MACE-MPA-0 (machine-learned potential) run on ordered In0.4Ga0.6P0.8As0.2 (Imm2) (remark: without LO-TO splitting) finished: top zone-centre optical mode = 344 cm^-1
HSE06 run on LiNbO3-type ULiO3, Pb_Li center, substituted fraction x = 1/8 (remark: doubtful: it includes the strain energy of another functional's geometry) finished: energy of substitution = 5.0 eV
r²SCAN run on PtScMg (Pnma), (001)-oriented surface, 16.5 Å thick finished: WF = 3.4 eV
PET-OMat-S (machine-learned potential) run on ordered Ba1.5Ca0.5SrFeO6 (P-4) finished: average volume per atom = 15 Å^3/atom
HSE06 run on ordered Hg0.6Zn0.4Te (C2), Cd_Hg center (site 2 of 2), substituted fraction x = 1/9 (remark: doubtful: it includes the strain energy of another functional's geometry) finished: energy of substitution = -0.6 eV
r²SCAN run on Cr2B (I4/mcm) finished: density of states N(E) averaged over approximately EF ± 0.4 eV = 0.745 states/eV per atom
r²SCAN run on PdIr4Sc5 (P4/mmm), (110)-oriented surface, 8.9 Å thick finished: mean distance to the closest neighbouring atom = 2.722 angstrom, film thickness measured between the outermost atomic centers = 6.944 angstrom, minimum distance between any two atoms = 2.651 angstrom
r²SCAN run on Sn3Pd4Mg2 (C2/m) finished: formation energy = -0.6 eV/atom
HSE06 run on YSc3In2N6 (C2) finished: calculated largest eigenvalue gap in the neighborhood of the Fermi level = 2.601 eV, calculated HOMO-LUMO gap = 2.601 eV
HSE06 run on CuAu3Hf2 (P4mm), (110)-oriented surface, 7.4 Å thick (remark: doubtful: it includes the strain energy of another functional's geometry) finished: specific surface energy = 1.3 J/m²
PBEsol run on CrB4 (Immm), O_B center, substituted fraction x = 1/24 finished: energy of substitution = 1.6 eV
HSE06 run on Hf3Co2Ge4 (C2/m), (010)-oriented surface, 4.0 Å thick (remark: doubtful: it includes the strain energy of another functional's geometry) finished: specific surface energy = 1.6 J/m²
HSE06 run on SrGeF, (11-20) slab, approximately 8 Å thick, indexed in the ordered unit cell, with Sn on the outermost Ge sites finished: calculated lowest direct band-gap energy E_dir = 0.666 eV
r²SCAN run on Ti4FeRh (P4/mmm), (110) surface, 6.4 Å film finished: mean distance to the closest neighbouring atom = 2.523 angstrom, film thickness measured between the outermost atomic centers = 4.281 angstrom, minimum distance between any two atoms = 2.421 angstrom
PBEsol run on ZnCuLuAs2 (P3m1) finished: density of states N(E) averaged over approximately EF ± 0.2 eV = 0.077 states/eV per atom
SOGGA run on CrLaSe3 (Pnma), (010)-oriented surface, 3.9 Å thick finished: largest on-site spin moment = 2.744 μB
HSE06 run on V2ScB6 (P6/mmm), Sc_V^{0} center, 27-atom supercell, referenced to the pure elements (remark: doubtful: it includes the strain energy of another functional's geometry) finished: E_form = -0.5 eV
r²SCAN run on Pd3La2MgAs4 (C222), Zn_Pd center (4-fold site), substituted fraction x = 1/9 finished: density of states N(E) averaged over approximately EF ± 0.4 eV = 0.266 states/eV per atom
r²SCAN run on CdNaSb (P4/nmm), Hg_Cd center, substituted fraction x = 1/8 finished: lattice parameter along the a axis = 4.643 angstrom, cell length c = 7.677 angstrom, mean distance between the dopant and its 12 nearest neighbours = 3.252 angstrom, lattice volume change on a per-atom basis = -0.021 %
r2SCAN+rVV10 run on teepleite (Na2H4BO4Cl), F_Cl center, substituted fraction x = 1/4 finished: energy of substitution = -1.2 eV
PBEsol run on FeGe2 (P42/mnm), neutral Ge vacancy, 24-atom cell (remark: doubtful: the moment doesn't fit the electron count, so bands are partly filled on this k-mesh) finished: R at 589 nm = 43.70 %, real refractive index (589 nm) = 4.262, optical constant k at λ = 589 nm = 1.610, real refractive index (193 nm) = 1.020, optical constant k at λ = 193 nm = 2.421
AK13 run on Ag2Te3Mo3O16 (C2), V_O^{0} center (site 6 of 8), cell size N_atoms = 24 finished: calculated HOMO-LUMO gap = 0.969 eV
r2SCAN+D3(BJ) run on MoSTe (Pnma), Sb_Te center, substituted fraction x = 1/8 finished: lattice parameter along the a axis = 13.81 angstrom, lattice parameter b = 3.319 angstrom, cell length c = 5.746 angstrom, mean distance between the dopant and its 3 nearest neighbours = 2.768 angstrom, lattice volume change on a per-atom basis = -1.087 %
HSE06 run on Ni2PdPtFe6 (P4mm), (110)-oriented surface, 5.6 Å thick (remark: doubtful: it includes the strain energy of another functional's geometry) finished: specific surface energy = 2.0 J/m²
r²SCAN run on Mo2NbTaC3 (R3m), V_Nb^{0} center, cell size N_atoms = 28 finished: mean outward NN displacement Δr around the defect = 0.030 angstrom, maximum atomic displacement in the host lattice = 0.075 angstrom
HSE06 run on InAl2GaP2Sb2 (P1) finished: reciprocal of the direction-averaged inverse hole effective mass = 0.216 m0
PET-OMAD-S (machine-learned potential) run on Au3LaAs2 (P-1) finished: lowest Γ-point phonon frequency excluding acoustic modes (imaginary reported as negative) = 28.85 cm^-1
r2SCAN+D3(BJ) run on V2CS (R-3m), v_V^{0} center, 28-atom supercell, referenced to the pure elements finished: E_form = 2.4 eV
GAM run on Zn2CdTe3 (C2221), Ga_Zn center (site 2 of 2), substituted fraction x = 1/8 (remark: doubtful: it includes the strain energy of another functional's geometry) finished: energy of substitution = 0.5 eV
HSE06 run on Hf5Te4 (I4/m), P substituting for Te, 1 in 12 finished: density of states N(E) averaged over approximately EF ± 0.4 eV = 0.460 states/eV per atom
PBEsol run on AlCo8Nb3 (P3m1), Co_Nb^{0} center (next to 12 Co and 4 Nb), cell size N_atoms = 36 finished: density of states N(E) averaged over approximately EF ± 0.4 eV = 1.317 states/eV per atom, electron spin polarization in an energy window around EF = -16.88 %, total magnetic moment per cell = 14.77 μB, largest on-site spin moment = 1.263 μB
HSE12s+SOC run on TiWO4 (Pmc21), (110)-oriented surface, 7.2 Å thick finished: calculated bandgap energy = 1.1 eV